Calculated properties

r2SCAN+SOC predicts that CrB-type tantalum monoboride (remark: The undoped crystal's own electrons and holes change the coefficient by 10 μV/K or more up to 10²¹ per cm³ at 300 K, up to 10²¹ at 600 K and up to 10²¹ at 900 K, and the second set's often at heavier doping and lower temperature too. Those values, of which some even have their sign reversed, hang on the overlap, and on giving electrons and holes the same relaxation time. r2SCAN can close a real gap. HSE06 gives these bands no gap) has a undoped Seebeck coefficient (300 K) of -13 μV/K, a undoped Seebeck coefficient (600 K) of -25 μV/K and a undoped Seebeck coefficient (900 K) of -34 μV/K.
HSE06 gives alpha-Sn2P2O7 in P21/c an electronic permittivity of 3.26, a refractive index of 1.81, a birefringence of 0.036, a reflectance below the gap of 0.083 and an electronic polarisability of 17.5 Å³ per formula unit.
PBEsol gives MnNi$_7$ in #225 a phonon-limited resistivity at 300 K of 3.6 μΩ cm.
r2SCAN predicts that Cd4Be3Si3O12S in P-43n (at 300 K) has a median free path (heat carriers) of 160 nm, a median speed (heat carriers) of 2.6 km/s and a median lifetime (heat carriers) of 37 ps.
r2SCAN predicts that ScAl3N4 in Cm has a mean linear thermal expansion (200 K) of 1.8 ppm/K, a mean linear thermal expansion (300 K) of 3.3 ppm/K, a mean linear thermal expansion (400 K) of 4.3 ppm/K, a mean linear thermal expansion (500 K) of 4.8 ppm/K, a mean linear thermal expansion (700 K) of 5.4 ppm/K and a mean linear thermal expansion (1000 K) of 5.7 ppm/K.
r2SCAN and r2SCAN+rVV10 predicts that germanous oxide in #29 (remark: signs depend on the cell's orientation) has a Pockels coefficient (r23) of -2.42 pm/V, a Pockels coefficient (r33) of -1.13 pm/V, a Pockels coefficient (r42) of -0.77 pm/V, a Pockels coefficient (r13) of -0.26 pm/V and a Pockels coefficient (r51) of -0.18 pm/V.
r2SCAN gives Ga4SnO7 in Pmn21 an electronic permittivity of 3.54, an ionic permittivity of 4.95, a refractive index of 1.88, a birefringence of 0.051, a reflectance below the gap of 0.094 and an electronic polarisability of 19.1 Å³ per formula unit.
r2SCAN predicts that wurtzite gallium monophosphide in #186 has a band edge's slope at 300 K (conduction edge at a fixed lattice) of -0.21 meV/K, a band edge's zero point shift (conduction edge at a fixed lattice) of -36 meV and a band edge's shift at 300 K (conduction edge at a fixed lattice) of -78 meV.
r2SCAN predicts that AgAl5S8 in F-43m (at 600 K) has a frequency below which heat is carried (50%) of 57 cm-1 and a frequency below which heat is carried (90%) of 229 cm-1.
r2SCAN predicts that chalcopyrite zinc silicon diarsenide has a band gap's slope at 300 K (by thermal expansion) of -0.02 meV/K, a band gap's zero point shift (by thermal expansion) of 5 meV and a band gap's shift at 300 K (by thermal expansion) of -2 meV.
r2SCAN gives La$_3$GaCrS$_7$ in #173 a net magnetic moment of 0.00 μB/atom.
r2SCAN gives TiMo2AlC2 in P63/mmc a phonon-limited resistivity at 300 K of 54.0 μΩ cm.
r2SCAN+rVV10 and r2SCAN gives BiAsN in Cm a largest longitudinal e of 0.10 C/m², a size of hydrostatic d of 5.5 pC/N, a largest thickness coupling k2 of 1.3 %, a largest clamped film e31f of 0.13 C/m² and a largest harvesting figure of 0.41 GPa.
r2SCAN+rVV10 and r2SCAN predicts that tungsten(IV) telluride in #160 has a hole Frohlich coupling of 0.074, a hole polaron binding of 1.9 meV, a hole polaron mass of 1.2 m_e and a mean longitudinal polar phonon of 26 meV.
r2SCAN gives CsKNi(CN)$_4$ in #15 (remark: without LO-TO splitting) a highest zone-center phonon frequency of 2194 cm-1.
r2SCAN+rVV10 predicts that Ag2ScAlSe4 in Pmn21 (at 300 K) has a lattice thermal conductivity of 0.40 W/(m K), an isotopically pure lattice thermal conductivity of 0.40 W/(m K), a lattice thermal conductivity in 100 nm grains of 0.37 W/(m K), a lattice thermal diffusivity of 0.26 mm²/s, an isochoric heat capacity of 1.52 MJ/(m³ K) and a heat capacity weighted anharmonic linewidth percent of frequency of 7.5.
r2SCAN+U predicts that MnIn$_2$TiO$_6$ in #146 (at 600 K) has a cubic forces at classical thermal displacements percent of harmonic of 23, a four phonon percent of heat carrying phonons scattering of 12 and a tunnelling percent of conductivity of 16.
r2SCAN and r2SCAN+rVV10 predicts that Mg2Cd2TeSe3 in C2 (remark: signs depend on the cell's orientation) has a Pockels coefficient (r63) of 1.28 pm/V and a Pockels coefficient (r22) of -0.03 pm/V.
r2SCAN+SOC gives p-type transport in TlPrTe$_2$ in #166 (remark: The undoped crystal's own electrons and holes change the coefficient by 10 μV/K or more up to 10¹⁸ per cm³ at 900 K, and the second set's often at heavier doping and lower temperature too. Those values hang on the gap, and on giving electrons and holes the same relaxation time. r2SCAN usually makes a gap too narrow. In the DFT code and without spin-orbit coupling, HSE06 gives these bands a gap of 0.95 eV) a Seebeck coefficient at 900 K (doping 1e+18 per cm³) of 245 μV/K, a Seebeck coefficient at 900 K (doping 1e+19 per cm³) of 250 μV/K and a Seebeck coefficient at 900 K (doping 1e+20 per cm³) of 108 μV/K.
r2SCAN gives monoclinic gallium sesquiselenide a Frohlich coupling (hole) of 0.93 and a Frohlich coupling (electron) of 0.49.
r2SCAN predicts that Ti$_3$B$_4$ in #71 has a phonon-limited resistivity at 300 K of 13.0 μΩ cm.
r2SCAN+U gives Ni$_2$MnGeO$_6$ in #146 a rms displacement at 298 K (Ni, c) of 0.061 Å, a rms displacement at 298 K (Ni, perpendicular to c) of 0.058 Å, a rms displacement at 298 K (Mn, c) of 0.052 Å, a rms displacement at 298 K (Mn, perpendicular to c) of 0.050 Å, a rms displacement at 298 K (Ge, c) of 0.055 Å and a rms displacement at 298 K (Ge, perpendicular to c) of 0.053 Å.
r2SCAN predicts that SrCu$_3$O$_4$ in #65 has an isochoric specific heat at 298 K of 0.480 J/(g K).
HSE06+SOC predicts that p-type transport in Ge$_3$Sb$_4$O$_{12}$ in #220 has a highest power factor over relaxation time (300 K) of 8.7 ×10¹⁰ W/(m K² s), a highest power factor over relaxation time (600 K) of 9.1 ×10¹⁰ W/(m K² s) and a highest power factor over relaxation time (900 K) of 8.8 ×10¹⁰ W/(m K² s).
r2SCAN+U and HSE06 gives CsK$_2$Fe$_3$(P$_2$O$_7$)$_2$Cl in #2 a static dielectric constant of 8.4.
r2SCAN+rVV10 predicts that monoclinic germanium monophosphide in #12 (at 300 K) has a frequency below which heat is carried in 100 nm grains (50%) of 91 cm-1 and a frequency below which heat is carried in 100 nm grains (90%) of 153 cm-1.
r2SCAN gives Sr$_3$Ta$_6$Si$_4$O$_{26}$ in #189 (at 300 K) a lattice thermal conductivity within one 100 nm grain (a) of 1.1 W/(m K), a lattice thermal conductivity within one 100 nm grain (b) of 1.1 W/(m K) and a lattice thermal conductivity within one 100 nm grain (c) of 2.1 W/(m K).
HSE06+SOC gives p-type transport in zinc monosulfide in #156 a Seebeck coefficient at 300 K (doping 1e+21 per cm³) of 62 μV/K.
r2SCAN predicts that chromium aluminium carbide in #160 has a vibrational free energy (50 K) of 67 meV/atom, a vibrational free energy (100 K) of 66 meV/atom, a vibrational free energy (200 K) of 59 meV/atom, a vibrational free energy (298 K) of 45 meV/atom, a vibrational free energy (600 K) of -35 meV/atom and a vibrational free energy (1000 K) of -197 meV/atom.
HSE06 predicts that NaYP2S6 in P-1 has an electronic permittivity of 4.70, a refractive index of 2.17, a birefringence of 0.192, a reflectance below the gap of 0.136 and an electronic polarisability of 29.9 Å³ per formula unit.
r2SCAN+rVV10 predicts that Lu2MgSe4 in Fd-3m (at 300 K) has a lattice thermal conductivity of 5.6 W/(m K), an isotopically pure lattice thermal conductivity of 5.7 W/(m K), a lattice thermal conductivity in 100 nm grains of 2.6 W/(m K), a lattice thermal diffusivity of 3.7 mm²/s, an isochoric heat capacity of 1.49 MJ/(m³ K) and a heat capacity weighted anharmonic linewidth percent of frequency of 1.2.
HSE06+SOC gives p-type transport in Ag$_2$SnTeSe$_2$ in #36 a highest power factor over relaxation time (300 K) of 5.0 ×10¹⁰ W/(m K² s), a highest power factor over relaxation time (600 K) of 15 ×10¹⁰ W/(m K² s) and a highest power factor over relaxation time (900 K) of 28 ×10¹⁰ W/(m K² s).